According to DFT (PBEsol), tetragonal In3PAs2 in P4/mmm, #123 (remark: doubtful: the cell's symmetry or starting geometry may have kept it from a lower structure; without LO-TO splitting) has a top optical phonon of 136 cm-1.
According to PET-MAD-S 1.6 (machine-learned potential), orthorhombic BaPdP2 in Cmcm, #63 (remark: without LO-TO splitting) has a top optical phonon of 274 cm-1.
According to PET-MAD-S 1.6 (machine-learned potential), monoclinic Cd2HfZrN4 in P2/m, #10 (remark: without LO-TO splitting) has a top optical phonon of 612 cm-1.
According to DFT (PBEsol), NaBaHfNbO6 in F-43m (remark: without LO-TO splitting) has a top optical phonon of 867 cm-1.
According to PET-OMat-S (machine-learned potential), hexagonal La2PdNiSn2 in P-6m2, #187 (remark: doubtful: it relaxed to a cell whose proportions differ from the given one's by over 8%; without LO-TO splitting) has a top optical phonon of 188 cm-1.
At the SevenNet-0 (machine-learned potential) level, LiSb3O8 in C2/m (remark: without LO-TO splitting) shows a top optical phonon of 804 cm-1.
According to HSE06 hybrid DFT, tetragonal VMoPt8 in P4/m, #83 (remark: without LO-TO splitting) has a top optical phonon of 206 cm-1.
At the PET-MAD-S 1.6 (machine-learned potential) level, In4N2PSb in Amm2 (remark: without LO-TO splitting) shows a top optical phonon of 438 cm-1.
According to rVV10, ZrTaSe2Te2 in P-3m1 (remark: without LO-TO splitting) has a top optical phonon of 252 cm-1.
At the PET-MAD-S 1.6 (machine-learned potential) level, tetragonal CaMoSe4 in I41/a, #88 (remark: without LO-TO splitting) shows a top optical phonon of 346 cm-1.
According to r2SCAN meta-GGA, BaCdBiBr in P4/nmm (remark: without LO-TO splitting) has a top optical phonon of 145 cm-1.
At the PET-OMat-S (machine-learned potential) level, Nb2TaIrO8 in Imm2 (remark: without LO-TO splitting) shows a top optical phonon of 723 cm-1.
At the PET-MAD-S 1.6 (machine-learned potential) level, CaYPd2Sn2 in P-3m1 (remark: without LO-TO splitting) shows a top optical phonon of 207 cm-1.
According to MACE-MPA-0 (machine-learned potential), tetragonal CoCu3Al4 in P4/mmm, #123 (remark: without LO-TO splitting) has a top optical phonon of 343 cm-1.
At the PET-MAD-S 1.6 (machine-learned potential) level, monoclinic Ir3Pd5 in C2/c, #15 (remark: without LO-TO splitting) shows a top optical phonon of 230 cm-1.
At the PET-OMat-S+D3(BJ) (machine-learned potential) level, Ag2SiSe3 in Cc (remark: without LO-TO splitting) shows a top optical phonon of 450 cm-1.
According to DFT (PBEsol), monoclinic IrGe in P21/c, #14 (remark: without LO-TO splitting) has a top optical phonon of 292 cm-1.
According to r2SCAN+D3(BJ), C16H12N2O8PtS4 in P-1 (remark: without LO-TO splitting) has a top optical phonon of 3245 cm-1.
According to rVV10, triclinic Pb4H6Cl10Si4 in P-1, #2 (external pressure of 3 GPa) (remark: without LO-TO splitting) has a top optical phonon of 1746 cm-1.
At the r2SCAN meta-GGA level, rhombohedral USn in R-3m, #166 (under uniaxial strain of +0.8% in the [0001] direction) (remark: doubtful; without LO-TO splitting) shows a top optical phonon of 143 cm-1.
At the PET-OMat-S (machine-learned potential) level, orthorhombic Sc7Fe2Te2 in Imm2, #44 (remark: without LO-TO splitting) shows a top optical phonon of 252 cm-1.
At the SevenNet-0 (machine-learned potential) level, cubic Cu6SiO8 in F-43m, #216 (remark: without LO-TO splitting) shows a top optical phonon of 795 cm-1.
At the MACE-MPA-0 (machine-learned potential) level, monoclinic ZrW2HfC4 in C2/m, #12 (remark: without LO-TO splitting) shows a top optical phonon of 640 cm-1.
At the DFT (PBEsol) level, rhombohedral RbIBr2 (rubidium dibromoiodide) in R-3m, #166 (remark: without LO-TO splitting) shows a top optical phonon of 163 cm-1.